DFT results

Task: estimate the r2SCAN meta-GGA result for the (10-10) surface of CdTi4N3 (space group P63/mmc).
Answer: surface energy 1.87 J/m2

Task: estimate the evGW0 result for ReTe2 (space group P-1).
Answer: calculated band gap 1.04 eV

Task: estimate the r2SCAN meta-GGA result for Cu3IrLa2 (space group Pmmn).
Answer: bulk modulus 83 GPa

Task: estimate the r2SCAN meta-GGA result for CrB-type GaLa (space group Cmcm) (no spin).
Answer: formation energy -0.69 eV/atom

Q: What does r2SCAN meta-GGA give for Al15C8Nb (space group P3m1)?
A: The density is 3.11 g/cm³, the energy above competing phases is 254 meV/atom, the cohesive energy is 5.06 eV/atom and the states at Fermi level is 0.16 per eV per atom.

Q: What does r2SCAN+rVV10 give for Y5SiSe5 (space group C2/m)?
A: The volume is 26.0 Å³/atom.

Q: What does r2SCAN+rVV10 give for luzonite-type In0.75Ga0.25As (space group P-43m)?
A: The volume is 26.6 Å³/atom.

Q: What does r2SCAN+rVV10 give for Cl3KMg (space group Pnma)?
A: The bulk modulus is 28 GPa.